MoO2I2* + B* → MoO2I* + BI* on Mo(321) predosed to 16.2 B per nm² (slab area 1.11 × 10⁻¹⁴ cm² per cell) was studied in optB88-vdW//rev-vdW-DF2 (remark: the same calculation in rev-vdW-DF2 missed its lab check on clean surfaces' barriers; it may split as it lands; the search may have missed a lower arrangement of the layer), where its activation barrier with respect to the separately adsorbed reactants equals 0.62 eV. Within rev-vdW-DF2, the reaction Al(N(CH3)2)2* + CuI* → Al(N(CH3)2)2I* + Cu* on Al/Cu-terminated θ-CuAl2(101) (remark: this method missed its lab check; the surface itself rearranges) is found to have an activation barrier with respect to the separately adsorbed reactants of 0.16 eV. HI* + Cl* → HCl* + I* over Ru(0001) at an Cl precoverage of 5.9 per nm² (slab area 1.02 × 10⁻¹⁴ cm² per cell) was studied in r2SCAN+rVV10//rev-vdW-DF2 (remark: the same calculation in rev-vdW-DF2 missed its lab check on clean surfaces' barriers; the barrier may be too low, as DFT didn't follow the whole path; DFT didn't follow the whole path), where its activation barrier with respect to the separately adsorbed reactants equals 0.65 eV and its reverse activation barrier from the separately adsorbed products equals 1.21 eV. the reaction Rh(acac)(cod)* + O* → Rh(acac)* + cyclo[CH(O)CH2CH2CHCHCH2CH2CH]* on Rh(111) precovered with 7.6 O per nm² (1.57 nm² cell, acac: acetylacetonate, cod: 1,5-cyclooctadiene) was studied in r2SCAN+rVV10//rev-vdW-DF2 (remark: the same calculation in rev-vdW-DF2 missed its lab check on clean surfaces' barriers; the layer rearranges into a higher form than its reference, and a lower one may exist; the layer has a lower arrangement that the search missed; the barrier may be too high, as the path starts above the reactants' lowest state; the search may have missed a lower arrangement of the layer; the barrier may be too low, as DFT didn't follow the whole path; DFT didn't follow the whole path; the slab's lower magnetic state isn't used), where its activation barrier with respect to the separately adsorbed reactants equals 3.94 eV. Within RPBE//rev-vdW-DF2, the reaction Co(iPr-amd)2* + H* → Co(iPr-amd)* + HiPr-amd* on Co(0001) (HiPr-amd: N,N'-diisopropylacetamidine, iPr-amd: N,N'-diisopropylacetamidinate) (remark: a lower minimum lies just before the saddle; DFT didn't follow the whole path) is found to have an activation barrier with respect to the separately adsorbed reactants of 0.74 eV. the reaction MoF5* + SiI3* → MoF4* + SiFI3* on Mo/Si-terminated tetragonal MoSi2(110) was studied in r2SCAN+rVV10//rev-vdW-DF2 (remark: the same calculation in rev-vdW-DF2 missed its lab check; only an estimate, as no saddle converged; further bonds break past the saddle), where its activation barrier with respect to the separately adsorbed reactants equals 0.79 eV. Within optB88-vdW//rev-vdW-DF2, HfF2* + H* → HfF* + HF* on HfN(100) (Hf/N termination) (remark: the same calculation in rev-vdW-DF2 missed its lab check; freeing the products takes more than this barrier; the path's real top is probably higher; only an estimate, as no saddle converged; a reactant or product has no intact minimum) is found to have an activation barrier with respect to the separately adsorbed reactants of 3.22 eV. Within optB88-vdW//rev-vdW-DF2, the reaction of Ir(acac)2* with H* to form Ir(acac)* and Hacac* on the Ir(211) surface (Hacac: acetylacetone (enol), acac: acetylacetonate) (remark: the same calculation in rev-vdW-DF2 missed its lab check; the saddle is only one stage's, and another may be higher; the barrier may be far too high, as the path may not begin at the reactant's lowest pose; DFT didn't follow the whole path) is found to have an activation barrier with respect to the separately adsorbed reactants of 1.61 eV. Within rev-vdW-DF2, the reaction PtF6* + Si(CH3)3* → PtF5* + SiF(CH3)3* on Pt(111) (remark: this method missed its lab check; the saddle is only one stage's, and another may be higher; a lower minimum lies just before the saddle; DFT didn't follow the whole path) is found to have an activation barrier with respect to the separately adsorbed reactants of 0.58 eV. Within rev-vdW-DF2, the surface step Mo(OH)Cl4* + H* ⟶ MoCl4* + H2O* on Mo5Si3(110) terminated by Si (remark: this method missed its lab check; the barrier may be far too high, as the path may not begin at the reactant's lowest pose; only an estimate, as no saddle converged; further bonds break past the saddle) is found to have an activation barrier with respect to the separately adsorbed reactants of 1.83 eV. Within r2SCAN+rVV10//rev-vdW-DF2, the reaction Al(N(CH3)2)2* + Ti(CH3)Cl3* → Al(N(CH3)2)2Cl* + Ti(CH3)Cl2* on Al-terminated Al3Ti(110) (remark: the same calculation in rev-vdW-DF2 missed its lab check) is found to have an activation barrier with respect to the separately adsorbed reactants of 0.71 eV. the reaction SiH4* + Cl* → SiH3* + HCl* on Ni-terminated δ-Ni2Si(100) (axes b < a < c) precovered with 5.7 Cl per nm² (slab area 1.05 × 10⁻¹⁴ cm² per cell) was studied in rev-vdW-DF2 (remark: this method missed its lab check on clean surfaces' barriers; the barrier may be too high, as the path starts above the reactants' lowest state), where its activation barrier with respect to the separately adsorbed reactants equals 1.57 eV and its E_TS(covered) − E_TS(clean), both relative to the gas phase equals 1.16 eV. the reaction Al(CH3)2Cl* + RuCl4* → Al(CH3)2Cl2* + RuCl3* on the Al/Ru-terminated RuAl(110) surface was studied in RPBE//rev-vdW-DF2 (remark: close to its periodic image, so may depend on the cell's size; only an estimate, as no saddle converged; further bonds break past the saddle), where its activation barrier with respect to the separately adsorbed reactants equals 1.91 eV. Within RPBE//rev-vdW-DF2, the reaction TaCl5* + H* -> TaCl4* + HCl* on silicon-terminated TaSi2(10-12) precovered with 13.8 H/nm² (slab area 1.53 × 10⁻¹⁴ cm² per cell) (remark: the surface itself rearranges; the layer rearranges into a higher form than its reference, and a lower one may exist; the barrier may be too low, as DFT didn't follow the whole path; DFT didn't follow the whole path) is found to have an activation barrier with respect to the separately adsorbed reactants of 2.09 eV. the surface reaction CH2CH2I* + O* ⟶ CH2ICH* + OH* on the W(110) slab was studied in r2SCAN+rVV10//rev-vdW-DF2 (remark: the same calculation in rev-vdW-DF2 missed its lab check; the path's real top is probably higher; only an estimate, as no saddle converged; the top lies below the separated reactants or products), where its activation barrier with respect to the separately adsorbed reactants equals 0.40 eV. Within rev-vdW-DF2, the reaction Ti(N(CH3)2)2Cl2* + H* → Ti(N(CH3)2)Cl2* + HN(CH3)2* on Si/Ti-terminated C54-TiSi2(131) (axes a < b < c) (remark: this method missed its lab check) is found to have an activation barrier with respect to the separately adsorbed reactants of 1.25 eV.